First-principles data

DFT (LDA) predicts that wurtzite GaN with Be on 16.7% of the cation sites and Zr on 16.7% of the cation sites (stress-free, one quasi-random Ga32Be8Zr8N48 cell, uniform polarization reversal through the layered hexagonal structure) (remark: the same calculation in r2SCAN+rVV10 missed its lab check; real films switch at far lower fields) has a homogeneous-switching coercive field from the path's steepest slope, forward of 25.3 MV/cm and an intrinsic coercive field for backward switching, from the steepest slope of the energy path of 24.5 MV/cm.
DFT (PBEsol) predicts that Y/Ta co-substituted Pca2₁ Hf0.5Zr0.5O2 (Y on 6.25% of cation sites, Ta on 6.25% of cation sites) ((001) layer under equibiaxial strain of +2%, one Hf14Zr14Y2Ta2O64 special quasi-random cell, domain-wall-free switching through Pbcm with oxygen displaced across the cation layers) (remark: the same calculation in r2SCAN+rVV10 missed its lab check; real films switch at far lower fields) has a homogeneous-switching coercive field from the path's steepest slope, forward of 15.7 MV/cm and an intrinsic coercive field for backward switching, from the steepest slope of the energy path of 15.5 MV/cm.